DFT results

| Formula | Functional | Enthalpy change from reactants to products at 298 K [kJ mol⁻¹] |
|---|---|---|
| SiH2Cl2 + NH2 → SiHCl2 + NH3 (abstraction, gas phase) | PBE0-D3(BJ)//ωB97X-D3(BJ) | -71.3 |